DFT results

At the DFT-LDA level, Ca₂NCl (space group R-3m) shows an average electron effective mass of 0.55 m_0. According to LAK, InAuS₂ (space group P4₂/m) ((001) plane strained biaxially by +1%) has an average electron effective mass of 1.22 m_0.